Computed values

PW91 predicts that KMgP [P4/nmm] has an elastic stiffness coefficient c33 of 43.83 GPa, an elastic stiffness coefficient c44 of 14.89 GPa, a Poisson's ratio from the Hill-averaged bulk and shear moduli of 0.226, a longitudinal wave velocity of the polycrystalline aggregate of 5.364 km/s, a polycrystalline transverse sound velocity of 3.193 km/s and an elastic-constant Debye temperature T_D of 357.5 K.
GGA-PBEsol predicts that bcc Nb has a bulk modulus of 183 GPa. Measurements on it find a bulk modulus of 169 GPa (bcc).
r2SCANh gives In₂GaAlP₄ [R3m] (P = 3 GPa) a computed lowest direct bandgap of 1.914 eV.
GGA-PBE predicts that GeZrO₃ [Amm2] (using the GeSnO₃ cell parameters) has an electron effective mass of 0.55 m0.
PET-OMat-S+D3(BJ) (machine-learned potential) predicts that Bi₄Sb₂Te₉ [C2/m] (remark: without LO-TO splitting) has a highest-frequency Γ mode without LO–TO splitting of 152 1/cm.
PBE+D3(BJ) gives GeSi3O8 [C2] (+1% biaxial strain in the (001) plane) a computed band gap of 4.60 eV.
MS2 gives Ni2GeSi [P21/m] a density of states within about 0.2 eV of the Fermi energy of 0.281 states/eV per atom.
PET-OMat-S (machine-learned potential) gives LiAg₂ [P3̄m1] an elastic stiffness coefficient c44 of 16.14 GPa, a Poisson's ratio from the Hill-averaged bulk and shear moduli of 0.351, a longitudinal wave velocity of the polycrystalline aggregate of 3.345 km/s, a polycrystalline transverse sound velocity of 1.603 km/s and an elastic-constant Debye temperature T_D of 209.2 K.